{"formula": "W2SeSTe2", "sg": "P1", "xc": "SOGGA", "remark": "doubtful: it includes the strain energy of another functional's geometry", "mixing enthalpy with respect to Pm WSeTe and Pm WSTe [meV per atom]": 1.952}